wurtzite-phase AlN(0001) layer between two platinum (111) contacts held at the same potential, 16 cation planes thick, fcc Pt strained to fit the film, abrupt single-domain model, at the interface that the polarization points away from / r²SCAN+rVV10 (remark: not checked against measurements; an electrode reconstructed) / areal density of contacts from the film's N to the electrode's Pt 12.0 per nm² / shortest length of contacts from the film's N to the electrode's Pt 2.16 Å / mean length of contacts from the film's N to the electrode's Pt 2.16 Å / areal density of contacts from the film's Al to the electrode's Pt 28.0 per nm² / shortest length of contacts from the film's Al to the electrode's Pt 2.78 Å / mean length of contacts from the film's Al to the electrode's Pt 3.00 Å